DD-PBE0 on HSE06 geometries run on B4 ZnO, Ag_Zn–Na_Zn center, charge 0, spin 1, about Cs symmetry, nucleus: Zn with 4 O at 1.95 to 1.96 Å, 3.35 Å from the atom with the most spin, mean of 2 alike (remark: the isotropic part lacks core polarization) finished: a_iso(⁶⁷Zn) = -5.54 MHz, ⁶⁷Zn anisotropic hyperfine constant b (A∥ = a + 2b) = -0.67 MHz
TASK on r2SCAN+rVV10 geometries run on ferroelectric orthorhombic (Pca2_1) Hf0.5Zr0.5O2(111) sandwiched between short-circuited Pt(111) electrodes, film thickness 8 cation planes, chemically ordered alloy, face-centered cubic platinum strained in-plane to match the film, atomically sharp interfaces, single-domain state, P measured from cubic fluorite (remark: the same calculation in r2SCAN+rVV10 missed its lab check; an electrode reconstructed; includes any change in the interface's bonding) finished: n-type Schottky barrier for P away from the electrode relative to P toward it = 0.05 eV
PBE0-D3(BJ)//ωB97X-D3(BJ) run on the gas-phase ligand exchange Nb(N(CH3)2)5 + Al(CH3)3 → Nb(N(CH3)2)4(CH3) + Al(N(CH3)2)(CH3)2 (remark: not checked against measurements; the saddle lies below the separated products) finished: Δ‡H at 298 K (singlet PES, referenced to separated reactants) = -20.6 kJ/mol
DFT-r2SCAN run on •Si≡C3 defect near the SiO2/4H-SiC(1-100) interface, 0.2 Å into the 4H-SiC from interface 1, total charge 0, reaction: Si• + HF → Si-F + H (remark: one path at one site in one model; the released atom ends up bonded, not free; the products have a lower arrangement; not checked against measurements) finished: energy of reaction (final minus initial state) = 0.00 eV
r2SCAN+rVV10 run on H-terminated AlN(0001) apart from the reaction site, reaction Al(CH3)3(g) + NH2* → NH(Al(CH3)2)* + CH4(g) (exchange with a surface group; the two bonds swap partners) at a surface Al atom, three out of four top-layer atoms carry H, as does an Al next to the site, 1.00 nm² simulation cell (remark: not checked against measurements; the surface rearranged as it relaxed) finished: adsorption energy of the reactant before it reacts (negative values mean binding) = -1.84 eV
LAK on r2SCAN geometries run on Pmc21 MgZnO2 doped with 1.3×10^21 cm^-3 Al on Mg sites (6.25% substitution), periodically doped ordered alloy, neutral impurities, r2SCAN cell parameters from before doping, excluding SOC (remark: not checked against measurements) finished: E_F − E_CBM = 1.076 eV
rev-vdW-DF2 run on bare ruthenium (0001) substrate, band of the rock of CH3 bonded to C (the highest in wavenumber of 4 such; one mode per cell) at the reacting site after the step AlMe2(OiPr) → AlMe(OiPr)* + Me*, 1.0 nm² surface cell (remark: such values missed their lab check in r2SCAN+rVV10; the product may have lower forms) finished: harmonic normal-mode frequency = 1140 cm⁻¹
G0W0@ωB97X-D3(BJ)//ωB97X-D3(BJ) run on gaseous HfCl3(hmds), name: (bis(trimethylsilyl)amido)trichlorohafnium (remark: not checked against measurements) finished: vertical ionization energy from occupied level 1 (counted from the HOMO, degenerate levels as one) = 9.7 eV, vertical ionization energy from occupied level 2 (counted from the HOMO, degenerate levels as one) = 10.7 eV, vertical ionization energy from occupied level 3 (counted from the HOMO, degenerate levels as one) = 11.1 eV, vertical ionization energy from occupied level 4 (counted from the HOMO, degenerate levels as one) = 11.2 eV, vertical ionization energy from occupied level 5 (counted from the HOMO, degenerate levels as one) = 11.4 eV, vertical ionization energy from occupied level 6 (counted from the HOMO, degenerate levels as one) = 11.7 eV
HISS run on alpha-quartz SiO2 (space group P3221), Al_Si–As_Si center, spin state with total moment 1 μB for defect charge +1 and 0 μB for defect charge 0 (remark: such values missed their lab check) finished: E_em^vert (e⁻ capture, initial q = +1) = 6.21 eV, vertical excitation energy from the VBM to the defect level, initial charge state +1 = 2.77 eV
r2SCAN+rVV10//rev-vdW-DF2 run on reaction O2* → 2 O* on Al-terminated D023-ZrAl3(110) (remark: the same calculation in rev-vdW-DF2 missed its lab check; it probably has a faster way to split; no saddle, as the path falls straight to the products; a reactant or product has no intact minimum) finished: peak energy of the proposed reaction pathway with respect to the gaseous reactant = -3.20 eV
harmonic transition-state theory on rev-vdW-DF2 run on the reaction SiH3Cl* → SiH3* + Cl* on Co/Si-terminated CoSi(100) precovered with 13.7 Si per nm², 1.17 nm² cell (remark: this method missed its lab check on clean surfaces' barriers) finished: log10 of the rate constant of the forward reaction in s⁻¹ at 200 °C = 5.0, log10 of the rate constant of the forward reaction in s⁻¹ at 300 °C = 6.1, log10 of the rate constant of the forward reaction in s⁻¹ at 400 °C = 6.9, log10 of the site-normalized backward rate constant in s⁻¹ at unit coverages, 300 °C = -3.2, log10 γ at 300 °C, γ = reaction probability per gas-surface collision = -6.0
ωB97X-D3(BJ) run on bimolecular oxidative-addition reaction between RhCl(CO)2(g) and HF(g) producing RhHClF(CO)2(g) finished: entropy of the singlet transition state relative to the separated reactants at 298 K and 1 bar = -139.7 J/(mol K), ZPE correction to the singlet barrier height measured from the isolated reactants = -2.8 kJ/mol
rev-vdW-DF2 run on acetylacetonate adsorbed on Pt(111), 1.29 nm² cell, acac: acetylacetonate (remark: not checked against measurements; at best metastable in rev-vdW-DF2; a forced packing, past saturation) finished: mean formation energy per adsorbate at 7.0 per nm², referenced to CH4(g), H2O(g) and H2(g) = 6.28 eV
r2SCAN+rVV10 run on bare molybdenum (110) substrate, band of the torsion of CH3 bonded to three Mo (one mode per cell) at the reacting site after the step GaMe3 → GaMe2* + Me*, 1.1 nm² surface cell (remark: not checked against measurements; the product may have lower forms) finished: infrared intensity per cell for polarization perpendicular to the surface = 0.1 km/mol
r2SCAN ΔSCF run on orthorhombic Hf0.5Zr0.5O2 between TiN(111) electrodes with 5.6 more O per nm², added Cl atom (bonded to 3 Ti at 2.45 to 2.50 Å and 2 Hf at 2.57 to 2.62 Å; 1.5 Å into the orthorhombic Hf0.5Zr0.5O2 from the electrode's outer plane that the polarization points towards) at interstitial Cl (1.5 Å into the orthorhombic Hf0.5Zr0.5O2 from the electrode's outer plane that the polarization points towards) in a stack (remark: atoms' shifts narrowly missed their lab check; one small model of the interface; the oxide has a head-to-head domain wall; includes a wider rearrangement of the stack; atoms move off their sites; the oxide's binding energies are probably too high) finished: Cl 2p3/2 BE (vs. E_F, calibrated to one measured line) = 201.60 eV
PBEsol ΔSCF on r2SCAN+rVV10 geometries run on hydroxylated α-Al2O3 (0001) facet with bridge-bonded OH at a surface concentration of 15.3/nm², N atom (in a molecule with no bond to the surface; bonded to H and 2 Si; donating an H bond to O) of intact adsorbed SiMe3(NHSiMe3), adsorption density 0.73 nm⁻² (remark: not checked against measurements) finished: shift in N 1s binding energy relative to N bonded to H and 2 Si in SiMe3(NHSiMe3) gas = -1.17 eV